Calculated properties

Within r2SCAN on PBEsol geometries, C atoms randomly occupying interstitial sites in NiAl (nickel monoaluminide) [Pm-3m] (2.8 per 100 lattice sites, begun on the site that a DFT search chose) (remark: the interstitials may not be on their most stable site; many interstitials left their starting site) is found to have a density of states at the Fermi level of 0.35 states/(eV atom).
scission of Ti(C2H5)(CH3)Cl2* into Ti(C2H4)(CH3)Cl2* and H* on γ-TiAl(110) terminated by Al was studied in harmonic transition-state theory on optB88-vdW//rev-vdW-DF2 (remark: the same calculation in rev-vdW-DF2 missed its lab check on barriers; further bonds break past the saddle), where its log10 of the forward rate constant in s⁻¹ (200 °C) equals 3.3, its log10 of the forward rate constant in s⁻¹ (300 °C) equals 4.9, its log10 of the forward rate constant in s⁻¹ (400 °C) equals 6.1 and its log10 of the backward rate constant in s⁻¹ (300 °C, per site at unit coverages) equals 4.9.
Within DFT (r2SCAN), a Zn atom (bonded to 4 O; 3.56 Å from the defect) at interstitial H (charge -1; as H on metal; nearest metals Zn at 1.7 Å, In at 1.9 Å, Ga at 2.9 Å, Zn at 3.4 Å and Zn at 3.5 Å) in amorphous In-Ga-Zn oxide (In:Ga:Zn = 1:1:2) (remark: not checked against measurements; a learned potential made the glass; usually not the lowest form at this charge; without the cell's charged background, about 0.2 eV higher per unit of positive charge; with the core hole its sign may differ) is found to have an initial-state Zn 1s binding-energy shift (relative to its element's mean in the defect-free film) of 0.29 eV and an initial-state Zn 1s binding-energy shift (relative to the same atom without the defect) of 0.10 eV.
Within r2SCAN+rVV10, the reaction O-GaEt2* + H2O → O-GaEt(OH)* + C2H6 (co-reactant's ligand exchange; following O-H* + GaEt3 → O-GaEt2* + C2H6; the grafted Ga is bonded to two O of the surface) on a-InGaZnO4 surface, OH coverage 6.9 nm⁻² (1.16 nm² cell) (remark: one patch of a glass that a learned potential made; other bonds change too) is found to have a zero-point correction to the activation barrier (from the adsorbed state) of -0.09 eV and a zero-point correction to the adsorption energy before reaction of 0.10 eV.